First-principles data

Formula, Symmetry, System, Theory, Remark, Result
Rb3LuCl6, R-3, -, DFT-r2SCAN, -, V/N 34.6 Å³/atom
Ba2CdSbO6, Fm-3m, -, SevenNet-0 (machine-learned potential), -, aggregate compressional wave velocity V_P 5.047 km s⁻¹; transverse sound velocity v_t of the polycrystalline aggregate 2.691 km s⁻¹; Debye temperature derived from elastic moduli 358.9 K
Co2LiSn, Fm-3m, -, HSE12s, -, calculated band-gap energy 0.00 eV
ZrSn3S7Se, P3m1, strained +1.12% in shear between [11-20] and [1-100], r2SCAN+D3(BJ), -, elastic strain energy 0.461 meV atom⁻¹; shear stress 0.566 GPa
V2In, I4/mmm, -1.5% uniaxial strain along [001], TM, -, D(E) averaged from about 0.2 eV below to about 0.2 eV above E_F 0.736 states/eV per atom; mean Fermi speed 3.316 10⁵ m/s
Pd2InF8, C2/m, +1% [010] uniaxial strain, DFT-PBEsol, -, D(E) averaged from about 0.4 eV below to about 0.4 eV above E_F 0.271 states/eV per atom; elastic strain energy 0.390 meV atom⁻¹; applied uniaxial stress (σ > 0 for tension) 1.161 GPa
In5N2P2As, R3m, -, DFT-PBEsol, -, wavenumber of the lowest-lying optical phonon at the Brillouin zone centre (negative if imaginary) 31.56 cm^-1
Rh2In3, P-3m1, -, r2SCAN+SOC, -, D(E) averaged from about 0.2 eV below to about 0.2 eV above E_F 0.617 states/eV per atom
GaAl3N2P2, P3m1, -, HISS, -, calculated lowest direct bandgap 0.544 eV
V5Pd, P4/mmm, -, DFT-r2SCAN, -, D(E) averaged from about 0.2 eV below to about 0.2 eV above E_F 1.009 states/eV per atom; G_VRH 33.99 GPa; aggregate Young's modulus Y (VRH) 96.47 GPa; C11 285.2 GPa; C12 165.1 GPa; C13 147.9 GPa
Ca3InO, Pm-3m, at 6 GPa, rMS-RPBEl, -, D(E) averaged from about 0.2 eV below to about 0.2 eV above E_F 0.667 states/eV per atom
Ni4AuIn3, P4/mmm, -, HSE12s+SOC, -, calculated band-gap energy 0.00 eV
LaMnFeGe2, I-4m2, keeping the LaMnFeSi2 lattice, MS1, "doubtful: a control may not isolate what it is meant to, or may not be quite as described", net magnetization 1.16 μB per atom
IrPS, P2_13, -, r2SCAN+D3(BJ), without LO-TO splitting, highest-frequency Γ mode without LO–TO splitting 482 cm^-1
Pt3Au6ZnHg2, Cmm2, -, PET-OMat-S (machine-learned potential), without LO-TO splitting, highest-frequency Γ mode without LO–TO splitting 154 cm^-1
Nb3Ru, Fm-3m, -, DFT-PBEsol, -, electron-phonon coupling constant λ 0.272; electron mean free path at 300 K 12.40 nm
calcium perrhenate, P-3m1, -, rVV10, -, compression modulus 25 GPa
MgScIrGe, F-43m, -, DFT-HSE06, -, calculated lowest direct bandgap 1.209 eV
Mg3MnSe2Te2, R3m, -, TM, not the ground state, ΔH_f -0.82 eV atom⁻¹
Ti6HfNb2In3, Cmmm, "(001) biaxial strain, ε_∥ = +2.4%, ε_⊥ = 0", DFT-PBEsol, -, wavenumber of the lowest-lying optical phonon at the Brillouin zone centre (negative if imaginary) 39.91 cm^-1
GaAl2N3, P4/nmm, -, DFT-r2SCAN, -, wavenumber of the lowest-lying optical phonon at the Brillouin zone centre (negative if imaginary) 152.7 cm^-1; direction-averaged lattice contribution to the thermal conductivity at 300 K 21.85 W/m·K; lattice thermal conductivity κ_⊥ (normal to c) at 300 K 24.89 W/m·K; phonon thermal conductivity along the c-axis at 300 K 15.79 W/m·K; orientation-averaged phonon thermal conductivity at 300 K for isotopically pure material 21.97 W/m·K
VZn7, Fm-3m, -, DFT-PBEsol, without LO-TO splitting, highest-frequency Γ mode without LO–TO splitting 254 cm^-1
LiVTe2, P6_3/mmc, +1% (0001) biaxial strain, B1WC, -, V/N 20.8 Å³/atom
Pb4S3Se, Pmmn, -, M06-2X, -, calculated lowest direct bandgap 3.982 eV